DFT results

| Crystal | Symmetry | System | Method | Result |
|---|---|---|---|---|
| ordered YGa1.5Al1.5 | No. 47 | - | N12-SX | near-Fermi-level density of states (DOS, window half-width ≈ 0.4 eV) 0.282 states/eV per atom |
| ordered Ga0.6Al0.4As | No. 12 | - | PBEsol | near-Fermi-level density of states (DOS, window half-width ≈ 0.4 eV) 0.455 states/eV per atom |
| Ag3 Al5 | No. 99 | cadmium replacing aluminum (CdAl) (site 5 of 5), 1 out of 20 | SOGGA | near-Fermi-level density of states (DOS, window half-width ≈ 0.4 eV) 0.283 states/eV per atom |
| S4 Sc3 | No. 2 | tellurium replacing sulfur (TeS) (5-fold site), 1 out of 16 | PBEsol | near-Fermi-level density of states (DOS, window half-width ≈ 0.4 eV) 0.303 states/eV per atom |
| Ag1 Bi1 La2 | No. 123 | neutral bismuth vacancy defect (VBi), 32-atom host supercell | LDA | near-Fermi-level density of states (DOS, window half-width ≈ 0.4 eV) 0.932 states/eV per atom |
| Ag1 In3 Ir1 Pd1 Y3 | No. 143 | magnesium replacing indium (MgIn), 1 out of 9 | r²SCAN+SOC | near-Fermi-level density of states (DOS, window half-width ≈ 0.4 eV) 0.521 states/eV per atom |
| In8 N5 P3 | No. 6 | gallium replacing indium (GaIn) (site 5 of 8), 1 out of 16 | PBEsol | near-Fermi-level density of states (DOS, window half-width ≈ 0.4 eV) 0.088 states/eV per atom |
| La2Ni2GeSi | P4mm | - | PBEsol | near-Fermi-level density of states (DOS, window half-width ≈ 0.4 eV) 0.845 states/eV per atom |
| Pt1 Y2 | No. 62 | - | OFR2 | near-Fermi-level density of states (DOS, window half-width ≈ 0.4 eV) 0.942 states/eV per atom |
| Ti4N | Pm-3m | - | WC | near-Fermi-level density of states (DOS, window half-width ≈ 0.4 eV) 0.976 states/eV per atom |
| Ge1 S3 Sc6 Se2 | No. 12 | - | HSEsol | near-Fermi-level density of states (DOS, window half-width ≈ 0.4 eV) 0.360 states/eV per atom |
| TiZr2TaSe8 | C2/m | Te substituting for Se (site 1 of 4), 1 in 16 | r²SCAN+D3(BJ) | near-Fermi-level density of states (DOS, window half-width ≈ 0.4 eV) 0.356 states/eV per atom |
| Ba1 Ga2 Pd2 Sr1 | No. 164 | neutral gallium vacancy defect (VGa), 24-atom host supercell | PBEsol | near-Fermi-level density of states (DOS, window half-width ≈ 0.4 eV) 0.641 states/eV per atom |
| Al1 Hf1 Rh1 | No. 62 | - | PBEsol | near-Fermi-level density of states (DOS, window half-width ≈ 0.4 eV) 0.498 states/eV per atom; shear modulus (VRH average) 42.69 GPa; modulus of elasticity (Hill average) 117.7 GPa; ν_VRH 0.378; speed of sound (longitudinal, polycrystalline) 4.603 km/s; transverse acoustic velocity v_T in polycrystalline form 2.038 km/s |
| C5 Nb1 Si4 | No. 156 | neutral carbon vacancy defect (VC) (site 5 of 5), 70-atom host supercell | optB88-vdW | near-Fermi-level density of states (DOS, window half-width ≈ 0.4 eV) 0.277 states/eV per atom |
| Mo1 Nb1 W6 | No. 123 | tantalum replacing niobium (TaNb), 1 out of 4 | PBEsol | near-Fermi-level density of states (DOS, window half-width ≈ 0.4 eV) 0.433 states/eV per atom |
| NbPt2 | Immm | Na substituting for Nb, 1 in 9 | HSE06 | near-Fermi-level density of states (DOS, window half-width ≈ 0.4 eV) 0.433 states/eV per atom |
| In6 Ti5 | No. 71 | neutral titanium vacancy defect (VTi) (site 2 of 3), 33-atom host supercell | HSE06 | near-Fermi-level density of states (DOS, window half-width ≈ 0.4 eV) 0.495 states/eV per atom |
| Zr2InN | P63/mmc | F substituting for N, 1 in 8 | r²SCAN | near-Fermi-level density of states (DOS, window half-width ≈ 0.4 eV) 0.425 states/eV per atom |
| chromium gallium carbide MAX phase | No. 194 | - | HSE03 | near-Fermi-level density of states (DOS, window half-width ≈ 0.4 eV) 0.428 states/eV per atom |
| Mg4La3Sc | P4/mmm | Li substituting for Mg (9-fold site), 12.5% Li | r²SCAN | near-Fermi-level density of states (DOS, window half-width ≈ 0.4 eV) 1.039 states/eV per atom |
| Hf5 P2 Zn2 Zr1 | No. 8 | - | PBEsol | near-Fermi-level density of states (DOS, window half-width ≈ 0.4 eV) 0.681 states/eV per atom; mixing energy relative to Zr3ZnP and Hf3ZnP in the Cmcm structure 0.748 meV atom⁻¹ |
| Au9 Mg2 | No. 12 | - | r²SCAN | near-Fermi-level density of states (DOS, window half-width ≈ 0.4 eV) 0.246 states/eV per atom |
| ordered TaW0.75Mo0.25 | No. 47 | - | r²SCAN+SOC | near-Fermi-level density of states (DOS, window half-width ≈ 0.4 eV) 0.773 states/eV per atom |